DFT results

The reaction Ru(dmpd)2 → C14H21Ru* + H* (by C-H scission; Ru(dmpd)2 = bis(2,4-dimethylpentadienyl)ruthenium) at a full inhibitor layer of bis(dimethylamino)dimethylsilane (bound by SiMe2(NMe2)2 → SiC6H17N2* + ½ H2; 1.9 per nm²) on clean Ru(0001) surface (1.57 nm² cell) was studied in rev-vdW-DF2//r²SCAN+rVV10 (remark: not checked against measurements; a product has no bond to the surface, and might desorb; the inhibitors move aside, over an unknown barrier), where its reaction energy with the products still adsorbed, referenced to the separated reactants equals 0.96 eV.
Within RPBE//rev-vdW-DF2, SiH₃Br* → SiH₃* + Br* on Mo(111) (remark: not checked against measurements) is found to have a ΔE_r (each adsorbed species calculated separately) of -2.06 eV.
Within r²SCAN+rVV10, the reaction Si-O + NH3 → Si-NH2 + H-O of one molecule with one Si-O bond in amorphous SiO2 of ordinary density, built by bond switching (mean over 3 typical bonds) (remark: this method missed its lab check on reaction energies; the glass is a bond-switching model; at some sites the attacked bond doesn't fully break) is found to have a ΔE_r with respect to the isolated gas molecule and the empty glass host (exothermic if < 0) of 1.18 eV.